Calculated properties

[r2SCAN+rVV10] amorphous HfO2 with 6.7 F atoms/nm², Ru atom (bonded to 10 C) of intact adsorbed Ru(EtCp)2, areal coverage of 0.84 per square nanometer (remark: one small patch, and a learned potential made the glass; the surface is metastable, as it has a lower form): shortest bond length Ru-C = 2.14 Å, longest bond length Ru-C = 2.21 Å, height above the adsorbate-free surface's top heavy atom = 0.8 Å